{"compound": "CdPTe3", "space_group": "#12", "method": "PBE+D3(BJ)", "ΔE_f [eV/atom]": -0.03}